Simulation summary

Compound  Symmetry  System  Theory  Remark  Result
TaV2MoO6  P1, #1  -  vdW-DF-C09  doubtful  maximum local spin moment 1.981 Bohr magnetons
La4Ge2As  I-42d  Al substituting for Ge, 1 in 8  r2SCAN  -  a-axis lattice constant 9.371 angstrom; lattice parameter c 9.343 angstrom; average bond length at the dopant site (8 nearest neighbors) 3.283 angstrom; atomic volume change ΔΩ/Ω0 0.781 %
CsCaSbBr6  P312, #149  (11-20) face, t_film = 11.0 Å  HISS  doubtful: it includes the strain energy of another functional's geometry  E_surf 0.15 J/m^2
NiCo2Te4  I4_1/amd, #141  Vac_{Ni}^× center, vs. pure elements, 28 atoms/cell  r2SCAN  -  defect formation energy 0.42 eV
Ga4PSb3  P-43m, #215  -  LDA  doubtful: the gap is so narrow that the bands may be crossed or inverted  calculated band gap 0.04 eV
VAlO3  P2_1/m, #11  (010) face, t_film = 12.2 Å  r2SCAN  not the ground state  E_surf 1.58 J/m^2
HfZrZn4  F-43m, #216  Ti_{Hf} center, 1 in every 4 substituted  HSE06  -  density of states N(E) averaged over approximately EF ± 0.4 eV 0.349 states/eV per atom; degree of spin polarisation around EF -2.06 %; net spin magnetisation per cell 9.767 Bohr magnetons; maximum local spin moment 1.661 Bohr magnetons
Rh2Pt  I4/mmm, #139  -  PET-OMAD-S (machine-learned potential)  -  average volume per atom 14.0 Å³ per atom
RuPtP  F-43m  (110) surface, 7.8 Å film  r2SCAN+SOC  -  density of states N(E) averaged over approximately EF ± 0.2 eV 0.501 states/eV per atom
BaMgAu  P-62m, #189  (10-10) face, t_film = 7.0 Å  PBEsol  -  work function φ 2.39 eV
LaYCN2O2  P3m1  -  revM06  -  calculated widest band gap in the vicinity of the Fermi level 6.341 eV; calculated energy gap between occupied and unoccupied states 6.341 eV
Al2PAs  I-42d, #122  (110) face, t_film = 5.9 Å  PBEsol  -  calculated band gap 0.27 eV